DFT results

We ran r2SCAN on HSE06 geometries on the Nb-vacancy pair (Nb_Sn–V_Sn) in tetragonal rutile SnO2 (charge -2, spin 1/2, about C1 symmetry, nucleus: Sn with 6 O at 2.06 to 2.07 Å, 3.56 Å from the atom with the most spin) (remark: the isotropic part lacks core polarization) and found that its ¹¹⁹Sn isotropic hyperfine parameter is 33.3 MHz and its anisotropic ¹¹⁹Sn hyperfine coupling constant b (A∥ = a + 2b) is -1.03 MHz.